## Au6GaSb2 in C2/m
DFT-r2SCAN results
Au 5d PDOS at E_F (states/eV/Au atom): 0.10
Ga 4s PDOS at E_F (states/eV/Ga atom): 0.16
Ga 4p PDOS at E_F (states/eV/Ga atom): 0.35
Sb 5s PDOS at E_F (states/eV/Sb atom): 0.047
Sb 5p PDOS at E_F (states/eV/Sb atom): 0.56

## ErS2 in P4/nmm
DFT-r2SCAN results
formation energy per atom: -1.91 eV atom⁻¹